{"formula": "AgAsSe", "sg": "P21/m", "xc": "r2SCAN", "lattice parameter a [Å]": 4.112, "unit-cell edge length b [Å]": 3.872, "cell length c [Å]": 8.160, "D_calc [g/cm³]": 6.728, "⟨dNN⟩ [Å]": 2.550, "conventional unit-cell parameter β [deg]": 96.01}
{"formula": "Pt3SeS3Te2", "sg": "P3m1", "case": "P3m1 order with 67% unlike pairs", "xc": "r2SCAN+D3(BJ)", "lattice parameter a [Å]": 3.764, "cell length c [Å]": 14.92, "D_calc [g/cm³]": 9.214, "⟨dNN⟩ [Å]": 2.506}
{"formula": "CsInBiH", "sg": "P3m1", "case": "+2% biaxial strain in the (0001) plane", "xc": "HSE06", "lattice parameter a [Å]": 4.882, "cell length c [Å]": 6.705, "D_calc [g/cm³]": 5.493, "⟨dNN⟩ [Å]": 2.408, "shortest H–neighbor distance in the first coordination shell [Å]": 1.829, "longest H–X distance (X = first-shell neighbor) [Å]": 1.829}
{"formula": "V4CdO10", "sg": "Amm2", "case": "-0.75% uniaxial strain along [001]", "xc": "r2SCAN", "lattice parameter a [Å]": 11.32, "unit-cell edge length b [Å]": 3.607, "cell length c [Å]": 10.75, "D_calc [g/cm³]": 3.603, "⟨dNN⟩ [Å]": 1.757, "shortest Cd–neighbor distance in the first coordination shell [Å]": 2.195}
{"formula": "Ge3Si6C5", "sg": "R3m", "case": "at 2 GPa", "xc": "r2SCAN+rVV10", "lattice parameter a [Å]": 2.915, "cell length c [Å]": 72.07, "D_calc [g/cm³]": 4.194, "⟨dNN⟩ [Å]": 1.978, "shortest C–neighbor distance in the first coordination shell [Å]": 1.514, "longest C–X distance (X = first-shell neighbor) [Å]": 1.935}
{"formula": "CdTl4P4Se", "sg": "R3m", "xc": "r2SCAN", "lattice parameter a [Å]": 4.282, "cell length c [Å]": 52.69, "D_calc [g/cm³]": 6.743, "⟨dNN⟩ [Å]": 2.601, "shortest Cd–neighbor distance in the first coordination shell [Å]": 2.530, "longest Cd–X distance (X = first-shell neighbor) [Å]": 2.681}
{"formula": "C4H6N4O3Se2", "sg": "P-1", "case": "-2.4% biaxial strain in the (100) plane", "xc": "r2SCAN+D3(BJ)", "lattice parameter a [Å]": 5.565, "unit-cell edge length b [Å]": 8.647, "cell length c [Å]": 9.230, "D_calc [g/cm³]": 2.538, "⟨dNN⟩ [Å]": 1.259, "shortest O–neighbor distance in the first coordination shell [Å]": 1.235}
{"formula": "Cs4CuAgAs2", "sg": "C2/m", "xc": "r2SCAN", "lattice parameter a [Å]": 7.924, "unit-cell edge length b [Å]": 11.23, "cell length c [Å]": 6.492, "D_calc [g/cm³]": 4.904, "⟨dNN⟩ [Å]": 3.039, "conventional unit-cell parameter β [deg]": 91.10}